Simulation summary

At the ωB97M-V/SMD//B3LYP-D4 level, the attack of aqueous OH⁻, accompanied by N(CH3)4⁺, that breaks the Ge–Ge bond of the Ge cluster model Ge(OH)3-GeH3 (explicit solvation by 3 extra waters, 1 molar etchant in preassociated form, associative channel) (remark: this method missed its lab check) shows a relative free energy of the product complex (PC) at 25 °C, with the sum of the isolated reactants set to zero of -6.6 kJ/mol.

At the DFT-HSE06 level, an In atom (bonded to 4 O at 2.08 to 2.29 Å and 1 In at 3.00 Å; 2.0 Å from the defect's centre; 6.0 Å into the amorphous InGaZnO4 from the other interface) at an O vacancy (charge 0; 6.4 Å into the amorphous InGaZnO4 from the interface) in a stack of amorphous InGaZnO4 with an amorphous Al2O3 overlayer (remark: one small model of the interface) shows a ground-state IAO charge of In of 0.74 e.

According to LAK ΔSCF on r2SCAN geometries, the nearest metal to an H on metal at interstitial H (charge -1) in amorphous Ga-Zn-O with Ga:Zn = 5:1 (remark: not checked against measurements; a learned potential made the glass; some sites include a lasting rearrangement of the glass; most sites probably have a lower form) has a Ga 2p XPS BE shift variability between sites where the probed atom is Ga (1 SD, n = 26) of 0.29 eV and a Zn 2p XPS BE shift variability between sites where the probed atom is Zn (1 SD, n = 6) of 0.34 eV.

According to harmonic transition-state theory on r2SCAN+rVV10//rev-vdW-DF2, the reaction SiCH3* + H* → CH4* + Si* on W(110) (remark: the same calculation in rev-vdW-DF2 missed its lab check on barriers; only an estimate, as no saddle converged) has a log₁₀(k1/s⁻¹), forward step, per site with θ = 1 for each adsorbed reactant, T = 200 °C of -4.8, a log₁₀(k1/s⁻¹), forward step, per site with θ = 1 for each adsorbed reactant, T = 300 °C of -1.7, a log₁₀(k1/s⁻¹), forward step, per site with θ = 1 for each adsorbed reactant, T = 400 °C of 0.4 and a log10 of the reverse reaction rate per site in s⁻¹ at unit coverages and 300 °C of 5.9.

At the DFT-HSE06 level, the (Ba_Hf + N_O) complex in monoclinic hafnium oxide [P21/c, No. 14] (charge +2, spin 1/2, on the O site with 3 Hf at a mean 2.08 Å, about C1 symmetry, nucleus: N with 2 O at 1.34 to 1.36 Å, 2 Hf at 2.26 to 2.67 Å and 1 Ba at 2.85 Å, part of the defect and with the most spin) shows a smallest-magnitude principal value of the ¹⁴N hyperfine tensor of 9.48 MHz, a ¹⁴N HFC principal value Aii (second largest in magnitude) of 11.1 MHz, a ¹⁴N HFC tensor principal value of greatest magnitude of 127 MHz and a core polarisation term of the ¹⁴N isotropic HFCC of -38.0 MHz.

At the DFT-PBEsol level, the band of the wag of CH2 bonded to two C (mixed with the C-C stretch of CH2 bonded to two C; C-C stretch of CH bonded to two C and Ru; the lower in wavenumber of 2 such; one mode per cell) at the reacting site after the step Ru(chd)(CO)3 → Ru(chd)(CO)2* + CO (chd = 1,3-cyclohexadiene) on β-Si3N4(0001) with 6.0 NH2 and 6.0 NH per nm² (1.5 nm² cell) (remark: such values missed their lab check in r2SCAN+rVV10; the product may have lower forms) shows a harmonic vibrational frequency of 1245 1/cm.

At the CCSD(T) with a fixed core hole on r2SCAN+rVV10 geometries level, a Si atom (bonded to C and 3 Cl) of gaseous trichloro(methyl)silane (SiMeCl3) (molecule in vacuo) shows a ΔEB(Si 2p3/2) relative to Si bound to 4 H in SiH4(g) of 1.97 eV.

At the DFT-r2SCAN level, an isolated 2.8 nm thick (001) slab of Al3Zr (zirconium trialuminide) [I4/mmm, No. 139] (D0_23, 19-layer slab, both surfaces Al-terminated, cut 2.14 Å above the underlying Al/Zr layer, T = 300 K, transport along [110]) (remark: not checked against measurements) shows a ballistic-limit G/W (chemical potential shift Δμ = -0.2 eV) of 14.5 G₀/nm, a ballistic-limit G/W (chemical potential shift Δμ = -0.1 eV) of 15.3 G₀/nm, a ballistic-limit G/W (chemical potential shift Δμ = +0.1 eV) of 16.8 G₀/nm and a ballistic-limit G/W (chemical potential shift Δμ = +0.2 eV) of 17.5 G₀/nm.

At the optB86b-vdW on r2SCAN geometries level, Ta diffusing by the vacancy mechanism in VN (vanadium nitride) [P-6m2, No. 187] (substituting for V, as a complex with a vacant V site) (remark: not checked against measurements; activation energies built on it missed their lab check) shows a barrier to migration parallel to the (001) plane of 3.15 eV, an upper limit on the migration energy for diffusion in all three dimensions of 3.74 eV and a highest transition-state energy among the impurity hops, referenced to the ground-state impurity–vacancy complex of 3.15 eV.

According to HSE06 at r2SCAN's lattice, the (P_Si + P_Si) complex in sinoite (disilicon dinitride oxide) (charge 0, C1 symmetry, local vibrational mode: the highest of 2, mainly a stretch of N-P) (remark: its lab check passed, but had no case like this) has a harmonic frequency of 1320 1/cm.

According to r2SCAN+rVV10, one Cs atom on suspended single-layer 1H-WS2 with a vacancy cluster of one W plus three nearest-neighbour S atoms, cut from the top face (saddle-point geometry for through-sheet diffusion) has a deformation energy, E_def, of the 2D sheet of 3.13 eV.

According to r2SCAN-D4/SMD//B3LYP-D4, the aqueous cleavage of the Ge-Ge bond of GeH3-GeH3 (a cluster model of germanium) by NH2O⁻ (3 further explicit waters, etchant at 1 mol/L, direct path with no adduct) (remark: this method missed its lab check) has a ΔGRC relative to isolated reactants (T = 25 °C) of 26.6 kJ/mol, a ΔG of the intermediate vs. separated reactants (bond broken, new group bound to the center, 25 °C) of 78.0 kJ/mol, a relative Gibbs energy of TS2 (Ge-O formation and H transfer, 25 °C, separated reactants = 0) of 107.3 kJ/mol and a relative free energy of the product complex (PC) at 25 °C, with the sum of the isolated reactants set to zero of 37.9 kJ/mol.